First-principles data

With r2SCAN, we obtain for the (10-10) surface of PdNiF6 (R-3) (4.3 Å film) a surface energy of 0.79 J/m².

Calculations on the (110) surface of Ta4Rh5In (P4/mmm) (8.1 Å film) with r2SCAN yield a surface energy of 2.43 J/m².

Calculations on orthorhombic ZnCu$_2$O$_3$(100) (Pmmn) (5.9 Å film) with vdW-DF3-opt2 (remark: doubtful: it includes the strain energy of another functional's geometry) yield a surface energy of 1.07 J/m².

With PBEsol+SOC, we obtain for monoclinic VTiO$_4$(010) (P2$_1$/m) (5.5 Å film) (remark: doubtful: it includes the strain energy of another functional's geometry) a surface energy of 0.27 J/m².

Calculations on tetragonal CaRbCsCl$_4$(100) (I4mm) (13.3 Å film) with r2SCAN yield a surface energy of 0.19 J/m².

Calculations on the (010) surface of orthorhombic dinickel boride (Ni$_2$B) (Pnma) (9.6 Å film) with PBEsol yield a surface energy of 2.65 J/m².

Calculations on the (100) surface of Nb6VPd (I4/mmm) (9.1 Å film) with MACE-MPA-0 (machine-learned potential) yield a surface energy of 1.96 J/m².

With MACE-MPA-0 (machine-learned potential), we obtain for orthorhombic platinum monogermanide(110) (9.4 Å film) a surface energy of 1.08 J/m².

With HISS, we obtain for cubic SnPdBa(001) (P2$_1$3) (10.6 Å film) (remark: doubtful: it includes the strain energy of another functional's geometry) a surface energy of 0.78 J/m².

With r2SCAN+SOC, we obtain for tetragonal GaAu$_2$BaGe(100) (P4/nmm) (9.2 Å film) a surface energy of 0.79 J/m².

Calculations on tetragonal BeCN$_2$(100) (I$\bar{4}$m2) (8.9 Å film) with HSE06 yield a surface energy of 0.41 J/m².

Calculations on orthorhombic Ni$_4$PtCo$_2$(100) (Imm2) (5.1 Å film) with MACE-MPA-0 (machine-learned potential) yield a surface energy of 2.32 J/m².

Calculations on trigonal SnIn$_2$Rh$_2$(10$\bar{1}$0) (P$\bar{3}$m1) (3.8 Å film) with HSE06 (remark: doubtful: it includes the strain energy of another functional's geometry) yield a surface energy of 1.40 J/m².

With HSE06, we obtain for orthorhombic Rb$_4$CsBr$_5$(100) (Immm) (9.8 Å film) a surface energy of 0.19 J/m².

With r2SCAN+D3(BJ)-ATM+SOC, we obtain for tetragonal Ti$_3$NbHfC$_5$(110) (I4mm) (8.8 Å film) (remark: doubtful: it includes the strain energy of another functional's geometry) a surface energy of 1.91 J/m².

With HISS, we obtain for monoclinic Al$_4$InP$_2$As$_3$(010) (Cm) (8.0 Å film) (remark: doubtful: it includes the strain energy of another functional's geometry) a surface energy of 0.88 J/m².

With r2SCAN, we obtain for tetragonal InPd$_2$Zr$_3$(110) (P4/mmm) (8.9 Å film) a surface energy of 1.41 J/m².

With PET-OMat-S (machine-learned potential), we obtain for tetragonal Pd$_3$VTi$_4$(110) (P4/mmm) (8.1 Å film) a surface energy of 1.67 J/m².

With r2SCAN+D4, we obtain for tetragonal Al$_2$SiS(110) (I$\bar{4}$2d) (3.9 Å film) a surface energy of 0.72 J/m².

With PET-OMAD-S (machine-learned potential), we obtain for the (110) surface of MgRhPdZn (F-43m) (8.6 Å film) a surface energy of 1.51 J/m².

Calculations on tetragonal Ni$_4$ScMg$_3$(110) (P4/mmm) (8.7 Å film) with r2SCAN+rVV10 yield a surface energy of 1.51 J/m².

With r2SCAN, we obtain for tetragonal Ag$_8$Ge(100) (I4/mmm) (17.2 Å film) a surface energy of 1.02 J/m².

Calculations on the (10-11) surface of Au2AgZn4 (R-3m) (7.4 Å film) with r2SCAN yield a surface energy of 1.04 J/m².

With HSE12s, we obtain for the (10-10) surface of Pd5Sn (R32) (6.9 Å film) (remark: doubtful: it includes the strain energy of another functional's geometry) a surface energy of 1.44 J/m².